compound, case, method, remark, "ΔE_B(O 1s, initial state) with respect to the pristine-film O average [eV]", initial-state chemical shift of the O 1s XPS binding energy from the same atom's defect-free value [eV]
low-density non-crystalline InGaZnO₄ (mass density 5.53 g/cm³), "O atom (bonded to 2 In and 1 Ga; 3.99 Å from the defect) at an O vacancy (charge +2; the missing O was bonded to 2 In and 2 Zn; nearest metals In at 2.0 Å, Zn at 2.5 Å, In at 2.6 Å, Zn at 3.1 Å and Zn at 3.3 Å)", r2SCAN, "not checked against measurements; a learned potential made the glass; includes a lasting rearrangement of the glass; without the cell's charged background, about 0.2 eV higher per unit of positive charge; with the core hole its sign may differ", 0.08, -0.17